Simulation summary

BeZnO₂ (120) surface [Pna2₁]
functional: r²SCAN
surface energy: 1.28 J/m2

ThSi2-type YSi2 [I41/amd], (107) surface
functional: r²SCAN
surface energy: 0.60 J/m2

ZnLaSbO (101) surface [P4/nmm]
functional: r²SCAN
surface energy: 0.69 J/m2

Al₅Ti₂Zr (116) surface [I4/mmm]
functional: r²SCAN
surface energy: 1.85 J/m2

defect chalcopyrite CdIn2Te4 [I-4], (110) surface
functional: r²SCAN+rVV10
surface energy: 0.50 J/m2

ZnAs2 [P21/c], (110) surface
functional: r²SCAN+rVV10
surface energy: 0.58 J/m2

Ir (110) surface
functional: r²SCAN
surface energy: 3.10 J/m2

PH4Br [P4/nmm], (112) surface
functional: r²SCAN+rVV10
surface energy: 0.39 J/m2

MoHfP (30-31) surface [P-62m]
functional: r²SCAN+rVV10
surface energy: 2.86 J/m2

AlGaCu₂Te₄ (100) surface [I-4]
functional: r²SCAN
surface energy: 0.70 J/m2

AgCdGaTe3 [I-42d], (106) surface
functional: r²SCAN+rVV10
surface energy: 0.42 J/m2

ZrTi2N3 [Immm], (103) surface
functional: r²SCAN
surface energy: 1.49 J/m2